First-principles data

PBE0-D3(BJ)/SMD//B3LYP-D4 run on Si–Si bond scission by OH⁻ in water for the silicon model cluster SiH2F–SiH3, 3 extra explicit H2O, [etchant] = 1 M, associative pathway (remark: this method missed its lab check; in ωB97M-V/SMD it lies below a neighboring minimum, so is no barrier from that side) finished: Gibbs energy of the third transition state relative to the separated reactants (H transfer, 25 °C) = -7.3 kJ/mol